DFT results

Compound; System; Functional; Remark; Result
gas-phase reaction SiHMe(OEt)2 → SiHMe(OEt) + OEt; -; CCSD(T)//PBE0-D3(BJ); not checked against measurements; BDE at 298 K 504.7 kJ mol⁻¹
initially bare a-InGaZnO4 after replacement of 1.7 O/nm² with Br (2 Br per O replaced); removal of one surface atom as ZnBr2(g), 1.16 nm² supercell; RPBE//r2SCAN+rVV10; "not checked against measurements; an upper bound; one patch of a glass that a learned potential made"; ΔE_removal at the most favorable site found, with any ligands drawn from the surface 1.42 eV